HSE06 gives tetragonal Mg2Sc2Zr (I4/mmm) an E_f of -0.06 eV per atom.

LDA predicts that La8SeO3 (Cm) (remark: doubtful: it includes the strain energy of another functional's geometry) has an E_f of -1.61 eV per atom.

r2SCAN+D3(BJ)+SOC gives tetragonal CuSc2AsS2 (I-4m2) an E_f of -1.29 eV per atom.

vdW-DF-cx predicts that Pt3TeS2Se3 (Cm) (remark: doubtful: it includes the strain energy of another functional's geometry) has an E_f of -0.40 eV per atom.

rVV10 gives monoclinic ordered In2Se2.5S0.5 (Cm) an E_f of -0.50 eV per atom.

PBEsol gives monoclinic FeCdSn2SbAs3 (Cm) (remark: not the ground state) an E_f of 0.08 eV per atom.

HSE06 gives monoclinic HfZr5Al3N3 (Cm) an E_f of -1.16 eV per atom.

HSE06 gives tetragonal Zr4NiPd (I422) an E_f of -0.39 eV per atom.

PBEsol gives Y2Sc3AgSe8 (R3m) an E_f of -1.54 eV per atom.

HSE06 gives orthorhombic RuSi (Cmcm) (remark: doubtful: it includes the strain energy of another functional's geometry) an E_f of -0.18 eV per atom. In experiments on RuSi (phase not stated), the formation enthalpy is -84.5 kJ/mol (298 K).

r2SCAN gives hexagonal LuTaN2 (P63/mmc) an E_f of -1.73 eV per atom.

HSE06 gives orthorhombic WMoIrCo (Pmmm) (remark: doubtful: a missing or small moment may come from starting with too little spin, or none) an E_f of 0.06 eV per atom.

HSE06 gives Sc2PC (R-3m) an E_f of -0.95 eV per atom.

r2SCAN+rVV10 gives rhombohedral BiAsSe3 (R3m) an E_f of -0.23 eV per atom.

PET-OMAD-S (machine-learned potential) predicts that monoclinic ordered Ba0.5Sr0.5SnTe2 (P2/m) has an E_f of -0.96 eV per atom.

LDA predicts that Li2MgHgAs2 (P-4m2) has an E_f of -0.57 eV per atom.

HSE06 gives tetragonal CdPd5As (P4/mmm) an E_f of -0.57 eV per atom.

PBEsol+D3(BJ) gives trigonal CdBeSSe (P3m1) an E_f of -0.64 eV per atom.

PBEsol+D3 predicts that K4HClBr2 (P2/m) has an E_f of -1.56 eV per atom.

PET-OMAD-S (machine-learned potential) predicts that trigonal ordered Rb0.5K0.5CdP (P-3m1) has an E_f of -0.34 eV per atom.

PET-MAD-S 1.6 (machine-learned potential) predicts that CaSn2 (P-3m1) has an E_f of -0.50 eV per atom.

LDA predicts that rhombohedral RbBa2TlI6 (R3) (remark: doubtful: it includes the strain energy of another functional's geometry) has an E_f of -1.72 eV per atom.

RPA@r2SCAN gives cubic Pt6SnSb (Fm-3m) an E_f of -0.29 eV per atom.

r2SCAN predicts that Rh3Ni2 (C2/m) has an E_f of 0.05 eV per atom.

SevenNet-l3i5 (machine-learned potential) gives NbZr2TiN4 (Pmm2) an E_f of -1.51 eV per atom.

PET-MAD-S 1.6 (machine-learned potential) gives rhombohedral KMg4As3 (R-3m) an E_f of -0.81 eV per atom.

LDA predicts that rhombohedral AgRhSe2 (R-3m) has an E_f of -0.18 eV per atom.

optB86b-vdW gives monoclinic PbGe2F6 (C2/m) (remark: doubtful: it includes the strain energy of another functional's geometry) an E_f of -2.28 eV per atom.

LAK gives orthorhombic ordered Zr0.5Ti0.5Si2 (Amm2) an E_f of -0.48 eV per atom.

vdW-DF2 predicts that orthorhombic Y2WN4 (Fddd) has an E_f of -1.65 eV per atom.

RPA@r2SCAN predicts that rhombohedral NbB3 (R-3m) has an E_f of -0.39 eV per atom.

LDA predicts that tetragonal Ca2SiTe4 (I-42m) has an E_f of -0.76 eV per atom.